First-principles data

Formula, Symmetry, Case, Theory, Remark, "Principal value of the isotropic elastic dipole tensor, P, for q = 0 (positive = expansive) [eV]"
zinc-blende InP, F-43m, "point defect Mo_In, in its lowest form at each charge", DD-r2SCAN, the spin is unsure, -4.4